Q: What does HSE06 give for O-site S (S_O) (site 1 of 2) in trirutile ZnTa2O6 (x_S = 2.08%)?
A: The unit cell dimension a is 4.764 angstrom, the c is 9.253 angstrom, the avg. dopant–NN distance (3 neighbors) is 2.334 angstrom and the per-atom volume change ΔV/V_0 is 1.530 %.

Task: estimate the r2SCAN+D3(BJ) result for an isolated sheet of monoclinic Bi2In2Sb2Te9 in C2/m (2-layer).
Answer: electron affinity (EA) 4.81 eV

Task: estimate the PBEsol result for Pb substituting for Al in Cu2ZnAlSe4 in I-42m (1 in 4).
Answer: substitution energy 1.62 eV

Task: estimate the r²SCAN result for Te-site Bi (Bi_Te) (6-fold site) in orthorhombic La2Te3MoO12 in Pnma (1 in every 12 substituted).
Answer: substitution energy 1.18 eV

Q: What does PBEsol give for Cd substituting for Fe (next to 8 Fe) in Fe3Ge in Fm-3m (1 in 24)?
A: The density of electronic states g(E) within roughly 0.4 eV on either side of the Fermi level is 0.973 states/eV per atom, the spin polarization P close to the Fermi level is -7.19 %, the net spin magnetic moment per cell is 37.44 μB and the max. atomic spin moment m_s is 2.599 μB.

Task: estimate the LDA result for the (110) face of tetragonal Ti2NbSb (titanium niobium antimonide) in P4/mmm (thickness t = 12.2 Å) (remark: doubtful: it includes the strain energy of another functional's geometry).
Answer: surface energy γ 1.64 J/m2

Q: What does PBEsol give for Sn-site In (In_Sn) (site 2 of 4) in triclinic Au5GaSn4 intermetallic in P1 (1 in every 12 substituted)?
A: The substitution energy is -0.02 eV.

Q: What does r²SCAN give for orthorhombic CdZnO2 (cadmium zinc oxide) in Cmc2_1?
A: The ΔE_f is -1.37 eV per atom.